Relaxed structures from a DFT study of MoCl5 adsorbed on bare GaN(10-10)

They can include metastable forms and reference structures, such as a clean host or a free molecule. Learned potentials proposed many of the starting structures, and made any amorphous part.

A slab (Cl5Ga48MoN48, net moment 1 μB), relaxed in r2SCAN+rVV10 with the first 48 atoms held:
102
Lattice="10.8451 0 0 -4.9375 9.0948 0 0 0 30" pbc="T T F"
N 8.517 0.959 5
N 0.464 2.475 5
N 3.256 3.991 5
N 6.048 5.507 5
N -2.005 7.022 5
N 0.787 8.538 5
Ga 1.319 0.9 5.248
Ga 4.111 2.416 5.248
Ga 6.903 3.932 5.249
Ga -1.15 5.448 5.248
Ga 1.642 6.963 5.248
Ga 4.434 8.479 5.248
Ga 6.825 0.746 5.797
Ga -1.228 2.262 5.797
Ga 1.564 3.777 5.797
Ga 4.356 5.293 5.797
Ga -3.697 6.809 5.797
Ga -0.904 8.325 5.797
N 3.105 0.939 5.881
N 5.897 2.455 5.882
N -2.155 3.97 5.882
N 0.637 5.486 5.881
N 3.429 7.002 5.881
N -4.624 8.518 5.881
N 7.118 0.207 7.729
N -0.935 1.723 7.729
N 1.857 3.238 7.729
N 4.649 4.754 7.729
N -3.404 6.27 7.729
N -0.612 7.786 7.729
Ga -0.011 0.02 7.779
Ga 2.781 1.536 7.779
Ga 5.574 3.052 7.779
Ga -2.48 4.567 7.779
Ga 0.313 6.083 7.779
Ga 3.105 7.599 7.779
N 1.699 0.199 8.649
Ga 8.215 1.515 8.622
N 4.491 1.715 8.649
Ga 0.163 3.03 8.622
N 7.283 3.232 8.65
Ga 2.955 4.546 8.622
N -0.769 4.747 8.649
Ga 5.747 6.062 8.622
N 2.023 6.262 8.649
Ga -2.306 7.577 8.622
N 4.815 7.778 8.649
Ga 0.486 9.093 8.622
Ga 1.383 0.762 10.483
N 8.52 0.968 10.483
Ga 4.199 2.299 10.476
N 0.47 2.479 10.485
Ga 6.972 3.786 10.522
N 3.253 3.992 10.47
Ga -1.083 5.303 10.51
N 6.052 5.506 10.485
Ga 1.719 6.822 10.505
N -2.004 7.027 10.486
Ga 4.497 8.337 10.496
N 0.79 8.538 10.472
N 3.119 0.952 11.349
Ga 6.808 0.764 11.36
Ga -1.238 2.308 11.371
N 5.858 2.463 11.439
Ga 1.54 3.844 11.364
N 8.663 3.995 11.41
Ga 4.331 5.322 11.36
N 0.609 5.526 11.386
Ga -3.696 6.826 11.377
N 3.416 7.029 11.391
Ga -0.891 8.322 11.385
N -4.632 8.537 11.383
Ga 2.762 1.594 13.115
N 7.135 0.186 13.217
N 1.879 3.266 13.207
N 4.657 4.726 13.216
N -0.575 7.759 13.248
N -0.926 1.712 13.259
Ga 5.576 3.037 13.338
Ga 0.342 6.011 13.334
N -3.371 6.236 13.278
Ga 3.107 7.542 13.323
Ga 5.805 9.072 13.258
Ga 8.392 4.504 13.356
N 1.722 0.149 13.771
Ga 8.134 1.642 13.897
Ga 5.676 6.178 13.881
Ga 0.148 3.12 14.048
N -0.762 4.71 14.133
Ga 2.916 4.664 14.077
N 2.017 6.263 14.123
Ga -2.291 7.596 14.05
N 4.812 7.756 14.12
Ga 0.516 9.085 14.072
N 4.385 1.641 14.211
N 7.252 3.206 14.151
Mo 3.501 1.399 16.031
Cl 1.096 1.951 16.056
Cl 3.716 3.873 16.14
Cl 5.804 0.233 16.306
Cl -2.097 8.045 16.295
Cl 3.719 1.56 18.301

A slab (Cl5Ga48MoN48, net moment 1 μB), relaxed in r2SCAN+rVV10 with the first 48 atoms held:
102
Lattice="10.8451 0 0 -4.9375 9.0948 0 0 0 30" pbc="T T F"
N 8.517 0.959 5
N 0.464 2.475 5
N 3.256 3.991 5
N 6.048 5.507 5
N -2.005 7.022 5
N 0.787 8.538 5
Ga 1.319 0.9 5.248
Ga 4.111 2.416 5.248
Ga 6.903 3.932 5.249
Ga -1.15 5.448 5.248
Ga 1.642 6.963 5.248
Ga 4.434 8.479 5.248
Ga 6.825 0.746 5.797
Ga -1.228 2.262 5.797
Ga 1.564 3.777 5.797
Ga 4.356 5.293 5.797
Ga -3.697 6.809 5.797
Ga -0.904 8.325 5.797
N 3.105 0.939 5.881
N 5.897 2.455 5.882
N -2.155 3.97 5.882
N 0.637 5.486 5.881
N 3.429 7.002 5.881
N -4.624 8.518 5.881
N 7.118 0.207 7.729
N -0.935 1.723 7.729
N 1.857 3.238 7.729
N 4.649 4.754 7.729
N -3.404 6.27 7.729
N -0.612 7.786 7.729
Ga -0.011 0.02 7.779
Ga 2.781 1.536 7.779
Ga 5.574 3.052 7.779
Ga -2.48 4.567 7.779
Ga 0.313 6.083 7.779
Ga 3.105 7.599 7.779
N 1.699 0.199 8.649
Ga 8.215 1.515 8.622
N 4.491 1.715 8.649
Ga 0.163 3.03 8.622
N 7.283 3.232 8.65
Ga 2.955 4.546 8.622
N -0.769 4.747 8.649
Ga 5.747 6.062 8.622
N 2.023 6.262 8.649
Ga -2.306 7.577 8.622
N 4.815 7.778 8.649
Ga 0.486 9.093 8.622
Ga 1.368 0.769 10.47
N 8.518 0.958 10.487
Ga 4.203 2.295 10.473
N 0.469 2.484 10.475
Ga 6.964 3.789 10.516
N 3.258 3.992 10.48
Ga -1.082 5.3 10.502
N 6.039 5.51 10.482
Ga 1.734 6.837 10.503
N -2.011 7.014 10.462
Ga 4.518 8.342 10.52
N 0.781 8.542 10.488
N 3.095 0.924 11.329
Ga 6.806 0.767 11.374
Ga -1.232 2.298 11.366
N 5.855 2.467 11.442
Ga 1.532 3.853 11.357
N 8.664 3.983 11.383
Ga 4.334 5.321 11.39
N 0.619 5.539 11.36
Ga -3.697 6.832 11.365
N 3.43 7.038 11.411
Ga -0.918 8.292 11.383
N -4.599 8.565 11.45
Ga 2.815 1.642 13.029
N -0.891 1.695 13.237
N 1.853 3.257 13.193
N -3.396 6.263 13.197
N -0.631 7.745 13.239
N 7.127 0.177 13.262
Ga 8.381 4.524 13.303
N 4.658 4.739 13.269
Ga 0.367 6.029 13.294
Ga 5.877 9.08 13.327
Ga 5.583 3.051 13.359
Ga 3.137 7.547 13.35
Ga 8.165 1.639 13.888
Ga 5.708 6.181 13.933
Ga 5.39 0.013 14.006
N -0.779 4.765 14.046
N 4.391 1.673 14.12
Ga 0.104 3.159 14.067
N 7.284 3.205 14.115
Ga 2.906 4.637 14.109
N 2.035 6.258 14.119
Ga -2.221 7.355 14.234
N 4.856 7.778 14.159
N 1.958 0.266 14.409
Mo 2.978 1.176 15.638
Cl 0.601 2.281 16.079
Cl 3.444 3.629 16.174
Cl -2.695 6.712 16.249
Cl 0.03 8.888 16.237
Cl 2.668 0.903 17.902

A slab (Cl5Ga48MoN48, net moment 1 μB), relaxed in r2SCAN+rVV10 with the first 48 atoms held:
102
Lattice="10.8451 0 0 -4.9375 9.0948 0 0 0 30" pbc="T T F"
N 8.517 0.959 5
N 0.464 2.475 5
N 3.256 3.991 5
N 6.048 5.507 5
N -2.005 7.022 5
N 0.787 8.538 5
Ga 1.319 0.9 5.248
Ga 4.111 2.416 5.248
Ga 6.903 3.932 5.249
Ga -1.15 5.448 5.248
Ga 1.642 6.963 5.248
Ga 4.434 8.479 5.248
Ga 6.825 0.746 5.797
Ga -1.228 2.262 5.797
Ga 1.564 3.777 5.797
Ga 4.356 5.293 5.797
Ga -3.697 6.809 5.797
Ga -0.904 8.325 5.797
N 3.105 0.939 5.881
N 5.897 2.455 5.882
N -2.155 3.97 5.882
N 0.637 5.486 5.881
N 3.429 7.002 5.881
N -4.624 8.518 5.881
N 7.118 0.207 7.729
N -0.935 1.723 7.729
N 1.857 3.238 7.729
N 4.649 4.754 7.729
N -3.404 6.27 7.729
N -0.612 7.786 7.729
Ga -0.011 0.02 7.779
Ga 2.781 1.536 7.779
Ga 5.574 3.052 7.779
Ga -2.48 4.567 7.779
Ga 0.313 6.083 7.779
Ga 3.105 7.599 7.779
N 1.699 0.199 8.649
Ga 8.215 1.515 8.622
N 4.491 1.715 8.649
Ga 0.163 3.03 8.622
N 7.283 3.232 8.65
Ga 2.955 4.546 8.622
N -0.769 4.747 8.649
Ga 5.747 6.062 8.622
N 2.023 6.262 8.649
Ga -2.306 7.577 8.622
N 4.815 7.778 8.649
Ga 0.486 9.093 8.622
Ga 1.362 0.757 10.493
N 8.518 0.956 10.492
Ga 4.171 2.284 10.481
N 0.455 2.487 10.488
Ga 7.005 3.827 10.486
N 3.246 3.995 10.47
Ga -1.053 5.307 10.531
N 6.028 5.52 10.5
Ga 1.699 6.825 10.479
N -2.009 7.006 10.483
Ga 4.524 8.351 10.483
N 0.796 8.536 10.459
Ga 6.781 0.802 11.348
N 3.091 0.921 11.311
N 5.893 2.499 11.3
Ga -0.897 8.332 11.35
Ga 9.598 2.288 11.403
Ga 1.568 3.813 11.399
N -2.153 4.005 11.414
Ga 4.322 5.276 11.421
Ga 7.132 6.832 11.392
N 3.405 7.013 11.376
N 6.182 8.536 11.442
N 0.666 5.548 11.482
Ga 3.097 7.766 13.072
N 7.013 0.28 13.221
Ga 2.716 1.384 13.155
Ga 5.727 3.031 13.162
N 1.869 3.148 13.185
N 4.65 4.696 13.246
N -0.574 7.826 13.223
N -0.927 1.709 13.301
N 7.455 6.242 13.282
Ga -0.005 0.009 13.364
Ga -2.417 4.535 13.354
Ga 0.32 6.117 13.381
Ga 0.153 3.171 13.948
Ga -2.335 7.681 13.943
N 4.388 1.911 13.963
Ga 5.71 6.057 14.028
N 1.694 0.146 14.124
Ga 8.149 1.618 14.081
N 7.309 3.248 14.119
N 4.728 7.735 14.134
Ga 5.257 0.215 14.196
N -0.703 4.77 14.154
Ga 3.383 3.646 14.302
N 2.122 6.641 14.511
Mo 3.363 7.19 15.638
Cl 8.256 0.49 16.145
Cl -0.018 8.559 16.223
Cl 2.452 3.808 16.251
Cl 5.289 5.724 16.257
Cl 2.807 6.965 17.847
